When WMo3TeS4Se3 in Pm is calculated with rev-vdW-DF2 (remark: doubtful), the mean electron effective mass is 0.67 electron masses. We ran PBE+D3(BJ) on In6Se5S in Cm, #8 and found that its mean electron effective mass is 0.08 electron masses. When Ca3ZnF8 in Pm-3m is calculated with GGA-PBEsol, the mean electron effective mass is 0.56 electron masses. We ran GGA-PBEsol on Sn2GeSiO8 in C2/m, #12 and found that its mean electron effective mass is 0.20 electron masses. We ran PBE+D3(BJ) on Cd3ZnTe3Se in R3m, #160 and found that its mean electron effective mass is 0.05 electron masses. We ran LDA on a two-dimensional crystal of GaS in P63mc, #186 (2 ML) and found that its mean electron effective mass is 0.47 electron masses. We ran PW91 on In3Al2BN6 in P31m and found that its mean electron effective mass is 0.14 electron masses. When a two-dimensional crystal of ordered SnS0.5Se1.5 in P21/m, #11 (2 ML) is calculated with rev-vdW-DF2 (remark: doubtful), the mean electron effective mass is 0.33 electron masses. When Zn2Sn2AsP3 in C2, #5 is calculated with GGA-PBEsol, the mean electron effective mass is 0.05 electron masses. We ran LDA on Al2AsPO8 in I-4, #82 and found that its mean electron effective mass is 0.75 electron masses. When Sc2InAlN4 in R-3m, #166 is calculated with LDA, the mean electron effective mass is 0.50 electron masses. When B4PN3 in P-43m, #215 is calculated with GFN1-xTB (tight binding) (remark: doubtful), the mean electron effective mass is 0.52 electron masses. When BiSb3Se2Te4 in Cm, #8 is calculated with GGA-PBE, the mean electron effective mass is 0.13 electron masses. We ran r2SCAN+rVV10 on Sb8Te3Se2S7 in Pm, #6 and found that its mean electron effective mass is 0.30 electron masses. When Cs2NbSbO6 in Fm-3m is calculated with rSCAN, the mean electron effective mass is 0.33 electron masses. When HfSnSi2O8 in Fmm2, #42 is calculated with TPSS, the mean electron effective mass is 1.09 electron masses. When AlGa5As6 in Cm, #8 is calculated with GGA-PBE, the mean electron effective mass is 0.03 electron masses. When Na3AgLi4S4 in P-43m is calculated with GGA-PBE, the mean electron effective mass is 0.29 electron masses. We ran GGA-PBE on BaSrHfTiO6 in F-43m, #216 and found that its mean electron effective mass is 0.67 electron masses. We ran r²SCAN on Hf3Ge2SiN8 in C2/m and found that its mean electron effective mass is 0.49 electron masses. We ran LDA on GaAl3As3Sb in Cm, #8 and found that its mean electron effective mass is 0.28 electron masses. We ran GGA-PBEsol on InAlS3 in R3c, #161 and found that its mean electron effective mass is 0.14 electron masses. We ran GGA-PBEsol on In2ScGaAl4O12 in P1, #1 and found that its mean electron effective mass is 0.34 electron masses. We ran LAK on YLuTaNbO8 in P2 and found that its mean electron effective mass is 3.57 electron masses. We ran vdW-DF-C09 on GaAl5PSb2As3 in Pm, #6 and found that its mean electron effective mass is 0.11 electron masses. When a sheet of 2H-MoTe2 in P63/mmc (2 layers) is calculated with r²SCAN (remark: doubtful), the mean electron effective mass is 0.54 electron masses. When Mg4ZnCdO6 in Cm, #8 is calculated with LAK, the mean electron effective mass is 0.34 electron masses. When MgGeO3 in C2/m, #12 is calculated with GGA-PBEsol, the mean electron effective mass is 0.31 electron masses. When BaCdOSe in Pm, #6 is calculated with r²SCAN, the mean electron effective mass is 0.28 electron masses. When a sheet of W2SSe3 in Pmc21 (1 layer) is calculated with PBE+D3(BJ) (remark: doubtful), the mean electron effective mass is 0.48 electron masses. When Ga2Al2As3Sb in Pmm2, #25 is calculated with GGA-PBEsol, the mean electron effective mass is 0.13 electron masses. We ran r²SCAN on Bi4Sb2STe8 in C2/m, #12 and found that its mean electron effective mass is 0.13 electron masses.